Computed values

According to DFT-r2SCAN, AuSn intermetallic (space group Fddd) has a mean Bader effective charge QB of Au of -0.74 e and a mean Bader effective charge QB of Sn of 0.74 e.

At the DFT-r2SCAN level, Y3Ru4Al12 (space group P63/mmc) shows a mean Bader effective charge QB of Y of 1.54 e, a mean Bader effective charge QB of Ru of -4.56 e and a mean Bader effective charge QB of Al of 1.14 e.

At the r2SCAN+U level, bismuth manganese platinum oxide (BiMn2PtO8) (space group Cmmm) shows a mean Bader effective charge QB of Bi of 2.58 e, a mean Bader effective charge QB of Mn of 1.97 e, a mean Bader effective charge QB of Pt of 1.75 e and a mean Bader effective charge QB of O of -1.03 e.

According to r2SCAN+rVV10, lithium indium bromide (Li4InBr5) (space group P3m1) has a mean Bader effective charge QB of Li of 0.90 e, a mean Bader effective charge QB of In of 0.68 e and a mean Bader effective charge QB of Br of -0.85 e.

At the r2SCAN+rVV10 level, Tl5SbSe4 (space group C2/m) shows a mean Bader effective charge QB of Tl of 0.45 e, a mean Bader effective charge QB of Sb of 1.04 e and a mean Bader effective charge QB of Se of -0.82 e.

At the DFT-r2SCAN level, LaAu6Al3 intermetallic (space group P1) shows a mean Bader effective charge QB of La of 1.73 e, a mean Bader effective charge QB of Au of -1.21 e and a mean Bader effective charge QB of Al of 1.85 e.

According to DFT-r2SCAN, weberite-type La3TaO7 (space group Cmcm) has a mean Bader effective charge QB of La of 2.16 e, a mean Bader effective charge QB of Ta of 3.01 e and a mean Bader effective charge QB of O of -1.35 e.

According to DFT-r2SCAN, Ti3Ru4Ga intermetallic (space group R-3m) has a mean Bader effective charge QB of Ti of 1.45 e, a mean Bader effective charge QB of Ru of -1.16 e and a mean Bader effective charge QB of Ga of 0.27 e.

According to DFT-r2SCAN, HfZr3C4 (space group Pm-3m) has a mean Bader effective charge QB of Hf of 2.05 e, a mean Bader effective charge QB of Zr of 2.00 e and a mean Bader effective charge QB of C of -2.02 e.

At the r2SCAN+U level, NiWO(PO4)2 (space group Pnma) shows a mean Bader effective charge QB of Ni of 1.44 e, a mean Bader effective charge QB of W of 3.25 e, a mean Bader effective charge QB of P of 3.88 e and a mean Bader effective charge QB of O of -1.38 e.

According to DFT-r2SCAN, V3AsTe3 (space group P63/m) has a mean Bader effective charge QB of V of 1.13 e, a mean Bader effective charge QB of As of -1.19 e and a mean Bader effective charge QB of Te of -0.74 e.

According to DFT-r2SCAN, Pd4CuZn3 intermetallic (space group I4/mmm) has a mean Bader effective charge QB of Pd of -0.42 e, a mean Bader effective charge QB of Cu of 0.20 e and a mean Bader effective charge QB of Zn of 0.49 e.